DFT results

At the r2SCAN ΔSCF on r2SCAN+rVV10 geometries level, a surface Zn atom (bonded to 3 O, and to O of the adsorbate; 1.6 Å below the adsorbate-free surface's top heavy atom) beside intact adsorbed iPrOH on bare non-crystalline InGaZnO4 (0.86 nm⁻² coverage) (remark: its lab check passed, but had no case like this; one small patch, and a learned potential made the glass; its calibration, in a metal, may not carry over) shows a Zn 2p3/2 core-electron binding energy (CEBE) from the adsorbate-free substrate's vacuum level on a scale anchored to one measured line of 1027.46 eV.